| Compound | Space group | System | Theory | Remark | Result | measured |
|---|---|---|---|---|---|---|
| ordered Ta0.25Nb0.75 | Fm-3m | -2% biaxial strain in the (001) plane | PW91 | - | density of states within about 0.2 eV of the Fermi energy 1.408 states/eV per atom; average v_F 5.362 10⁵ m/s | - |
| HfTe2 | Fd-3m | - | PBEsol | - | lowest Γ-point phonon frequency excluding acoustic modes (imaginary reported as negative) 51.44 cm-1 | - |
| WZnO4 | I41/a | - | LDA | doubtful: it includes the strain energy of another functional's geometry | E_form -2.07 eV per atom | WZnO4 (P2/c): formation enthalpy -293 kcal/mol (298 K) |
| V | Im-3m | at 3 GPa | PBEsol | - | a 2.944 angstrom; mass per unit volume 6.629 g/cm3; average nearest-neighbor distance ⟨d_NN⟩ 2.550 angstrom; shortest center-to-vertex distance in the V coordination polyhedron 2.550 angstrom; maximum distance from V to its first-shell neighbors 2.550 angstrom; relative volume change -1.458 % | V (Im-3m) at ambient pressure: a = 3.026 Å; V (bcc, Im-3m) at ambient pressure: density 6.09 g/cm³ (293 K) |
| AgGaOTe | R3m | at 4 GPa | LDA | - | a 3.069 angstrom; unit-cell edge length c 24.46 angstrom; mass per unit volume 8.018 g/cm3; average nearest-neighbor distance ⟨d_NN⟩ 2.461 angstrom; shortest center-to-vertex distance in the Ag coordination polyhedron 2.983 angstrom; maximum distance from Ag to its first-shell neighbors 3.124 angstrom | - |
| TiHfN | Cmmm | - | MACE-MPA-0 (machine-learned potential) | without LO-TO splitting | highest phonon wavenumber at q = 0 (without LO–TO splitting) 568 cm-1 | - |
| ordered Zr0.5Ti0.5Si2 | Pmmn | +3% biaxial strain in the (010) plane | r²SCAN | - | a 3.714 angstrom; b-axis length 3.563 angstrom; unit-cell edge length c 14.68 angstrom; mass per unit volume 4.297 g/cm3; average nearest-neighbor distance ⟨d_NN⟩ 2.549 angstrom; shortest center-to-vertex distance in the Si coordination polyhedron 2.383 angstrom | - |
| InMn2B2 | Cmmm | +1.8% shear strain between [001] and [100] | PBEsol | - | density of states within about 0.2 eV of the Fermi energy 0.732 states/eV per atom; energy relative to the unstrained structure 1.317 meV atom⁻¹; shearing stress 2.315 GPa | - |
| CdGeCl6 | - | sheet | MACE-MPA-0 (machine-learned potential) | - | in-plane ⟨Y_2D⟩ 15.31 N/m | - |
| ZnMgSi2O6 | R3 | - | LDA | - | CBM effective mass 0.40 m₀ | - |
| MoTiLi2O6 | R-3 | - | LDA | - | volume per atom 9.6 Å³ per atom | - |
| Ti3SrBa2O9 | Amm2 | - | PBEsol | - | E_form -3.24 eV per atom | - |